At the r2SCAN level, the (201) surface of RhIr₃Si₂ (P-4m2, #115) shows a surface energy of 2.29 J/m².
At the r2SCAN level, interstitial He in Sc3GeS2 (Immm) shows a binding energy of one added He atom of -2.34 eV, a volume that one added He atom takes up of 9.8 Å³ and a change of the cell's net moment with one He atom added of 0.00 μB.
According to r²SCAN+rVV10, ZrSi₃S₈ (P2₁/c, #14) has a density of 2.59 g/cm³, an energy above competing phases of 12 meV/atom and a cohesive energy of 4.76 eV/atom.
According to HSE06, SrLa2Co2ThO8 (P4/nbm) has a net moment of 0.00 μB per atom.